Task: estimate the r2SCAN result for TiCo3B2 (space group P6/mmm, #191).
Answer: formation enthalpy -0.37 eV atom⁻¹

Task: estimate the r2SCAN result for NbMn4Ga2C3 (space group R-3m, #166).
Answer: formation enthalpy -0.22 eV atom⁻¹

Task: estimate the r2SCAN result for Cs2XeF6 (space group Cmce, #64).
Answer: formation enthalpy -1.56 eV atom⁻¹

Q: What does r2SCAN give for Cu4WO5 (space group P42/mcm, #132)?
A: The formation enthalpy is -1.19 eV atom⁻¹.

Q: What does r2SCAN give for BeZrTe (space group Cmcm, #63)?
A: The formation enthalpy is -0.75 eV atom⁻¹.

Task: estimate the r2SCAN result for CaAg4MgO4 (space group P-3m1, #164).
Answer: formation enthalpy -1.23 eV atom⁻¹

Task: estimate the HSE06 result for PdTi3O8 (space group P2/m, #10).
Answer: formation enthalpy -2.44 eV atom⁻¹

Task: estimate the r²SCAN+rVV10 result for MoH2F8 (space group C2).
Answer: formation enthalpy -2.28 eV atom⁻¹

Task: estimate the r2SCAN result for InRhTiO5 (space group P-1).
Answer: formation enthalpy -2.05 eV atom⁻¹

Task: estimate the r2SCAN result for Zr2GeO2 (space group P-1, #2).
Answer: formation enthalpy -2.53 eV atom⁻¹

Task: estimate the r²SCAN+rVV10 result for RbAgSnBi2 (space group P-3m1, #164).
Answer: formation enthalpy -0.19 eV atom⁻¹

Task: estimate the r2SCAN result for Nb2MoO6 (space group P21/c, #14).
Answer: formation enthalpy -2.55 eV atom⁻¹

Task: estimate the r2SCAN result for ZrSbAs (space group Pnnm, #58).
Answer: formation enthalpy -0.82 eV atom⁻¹

Q: What does r2SCAN give for PaNiAg4 (space group P4/nmm, #129)?
A: The formation enthalpy is 0.01 eV atom⁻¹.

Q: What does r2SCAN give for VWSi2 (space group P1, #1)?
A: The formation enthalpy is -0.30 eV atom⁻¹.

Task: estimate the r²SCAN+rVV10 result for Ca2PbTe3 (space group I4/mmm, #139).
Answer: formation enthalpy -1.44 eV atom⁻¹